Computed values

Calculations on Cu_Al at the Σ5 (310)[001] STGB in L1₂ Al3Sc (Al-site substitution, d = 0.9 Å from the GB plane, GB area per solute 1.06 nm²) with DFT (r2SCAN) (remark: not checked against measurements) yield an energy change on moving the solute from a substitutional site in bulk Al3Sc to the segregation site of -0.71 eV.